First-principles data

PBEsol with spin–orbit coupling + Landauer transport gives H at the Σ3 (112) symmetric tilt boundary with a [1-10] tilt axis in fcc iridium (at interstitial sites, 5.52 atoms nm⁻² of solute) (remark: the same calculation in r2SCAN missed its lab check on pure metals' clean boundaries; may not be converged) a change in specific resistance relative to the clean grain boundary of -0.050 fΩ m², a Sharvin-corrected specific resistance of 0.552 fΩ m², a mean electron reflectivity of 51.2 % and a Landauer G/A of 0.9284 ×10¹⁵ S/m².
PBEsol + Landauer transport predicts that Mg_Al substitution at the Σ5 (310)[001] STGB in Cu3Au-type Al3Sc (solute coverage 1.89 atoms/nm²) (remark: the same calculation in r2SCAN missed its lab check on pure metals' clean boundaries; may not be converged) has a change in specific resistance relative to the clean grain boundary of 0 fΩ m², a Sharvin-corrected specific resistance of 1.76 fΩ m², a mean electron reflectivity of 50.6 % and a Landauer G/A of 0.2873 ×10¹⁵ S/m².
LAK + Landauer transport gives S-decorated Σ3 (112)[1-10] coherent twin boundary of bcc W (on W sites, solute coverage 8.13 atoms/nm²) (remark: the same calculation in r2SCAN missed its lab check on pure metals' clean boundaries; the solute changed the boundary's structure; may not be converged) a change in specific resistance relative to the clean grain boundary of 1.58 fΩ m², a Sharvin-corrected specific resistance of 2.68 fΩ m², a mean electron reflectivity of 66.3 % and a Landauer G/A of 0.2469 ×10¹⁵ S/m².
r2SCAN + Landauer transport predicts that Mn substituting for Ni at the Σ9 (221)[1-10] symmetric tilt grain boundary in CsCl-type NiAl (4.06 solute atoms per nm²) (remark: this method missed its lab check on pure metals' clean boundaries; a lower structure may exist; the functionals differ widely on the added resistance; what a magnetic solute adds depends strongly on the functional; may not be converged) has a change in specific resistance relative to the clean grain boundary of 0.12 fΩ m², a Sharvin-corrected specific resistance of 1.24 fΩ m², a mean electron reflectivity of 56.7 % and a Landauer G/A of 0.4588 ×10¹⁵ S/m².